clean Ge(001)-(2×1) surface, reaction Si2H6(g) → Si2H5* + H* (dissociative adsorption; Si2H5 goes to the Ge atom and H to the B atom) at the two atoms of one dimer (bare Ge and bare B), surface cell area 2.56 nm² | r2SCAN+rVV10 (remark: one fragment hasn't reached its own site; other bonds change too) | ZPE correction to the reaction energy, separated reactants → product 0.03 eV
amorphous HfO2 with an OH coverage of 6.7 nm⁻², etch step *Hf + *OH + HCl(g) → *Hf-Cl + H2O(g) (HCl turning OH into H2O), surface unit cell of 1.19 nm² | r2SCAN+rVV10 (remark: one patch of a glass that a learned potential made) | reaction ZPE change, ΔZPE_rxn (separated products minus separated reactants) 0.06 eV
MgSiO3 in non-crystalline form, reaction Mg-O + HCl → Mg-Cl + H-O of one molecule with one Mg-O bond, at a representative 2.1 Å Mg–O bond, with the attacked Mg coordinated by 5 O, and the leaving O by 1 Si and 3 Mg at 89°, 94° and 141° to that bond | r2SCAN+rVV10 (remark: a learned potential made the glass; other bonds change too; the molecule falls apart with no barrier; includes a settling of the glass itself) | ZPE correction to the reaction energy (from the gas-phase molecule and pristine glass) 0.18 eV
α-Al2O3(0001) after chlorination, bearing 5.1 terminal Cl and 5.1 bridging OH per nm², reaction O-H* + Ti(OiPr)4 → O-Ti(OiPr)3* + iPrOH (first ligand exchange), surface cell area 1.37 nm² | r2SCAN+rVV10 | difference in zero-point energy between the separated products and the separated reactants (products minus reactants) -0.02 eV
Si0.5Ge0.5(100)(2×1) with two H per dimer (one on each atom), etch step (*GeH)(*Si)2SiH + Cl2(g) → (*Si)2SiHCl + *GeHCl (Cl2 breaking the Si-Ge dimer bond), Si site, nearest neighbors before the step: H 1.49 Å, Si 2.35 Å, Si 2.36 Å, Ge 2.46 Å, bond broken: 2.46 Å, cell area: 1.22 nm² | r2SCAN+rVV10 (remark: one random arrangement of the alloy; the molecule's second half may instead land elsewhere or escape) | zero-point energy correction to the reaction energy relative to the separated reactants 0.05 eV
amorphous Si2N2O with 1.7 NH2, 3.4 OH and 3.4 NH per nm², reaction NH2* + MeOH → OMe* + NH3 (surface group's replacement), 1.18 nm² cell | r2SCAN+rVV10 (remark: its edge-sharing tetrahedra may be unusually reactive; one patch of a glass that a learned potential made) | ΔZPVE from isolated reactants to isolated products -0.02 eV
H-terminated Ge(111) with one H per top-layer Ge atom, etch step (*Ge)3GeBr + Br2(g) → (*Ge)2GeBr2 + *GeBr (Br2 breaking the Ge-Ge back bond), surface unit cell of 1.25 nm² | r2SCAN+rVV10 (remark: a ligand bridges two atoms, which the equation doesn't show; other bonds change too) | ZPE correction to the reaction energy (separated reactants → product) 0.01 eV
otherwise bare InAs(110), reaction C2H5* → H* + C2H4(g) (β-hydride elimination; the group's β H atom goes to a surface As atom that is three or more bonds from its site) at two bonded surface atoms (In-C2H5 and bare As), surface cell area 1.57 nm² | r2SCAN+rVV10 (remark: the initial surface has a lower form) | change in the reaction energy on including ZPE, with the products fully separated -0.15 eV
SrTiO3 in non-crystalline form, reaction Ti-O + HF → Ti-F + H-O of one molecule with one Ti-O bond, at one 1.8 Å bond picked as typical, with the attacked Ti bonded to 4 O, and the leaving O to 1 Ti and 4 Sr at angles of 83°, 86°, 106° and 120° to the bond | r2SCAN+rVV10 (remark: a learned potential made the glass; other bonds change too; the molecule falls apart with no barrier; the attacked bond doesn't fully break) | ZPE correction to the reaction energy (from the gas-phase molecule and pristine glass) 0.11 eV